First-principles data

r²SCAN+U gives NiMn(AsO$_{4}$)F (space group C2/c, no. 15) an E$_{f}$ of -1.80 eV atom⁻¹.
PBEsol+DMFT at 600 K gives Na$_{5}$Lu$_{3}$Fe$_{2}$O$_{10}$ (space group C2/m, no. 12) (double counting: following, kelvin: 600) a magnetic-ion contribution to the states at the poorer edge of the DMFT gap (0 if there is no gap or a wide band sets it) of 38 %.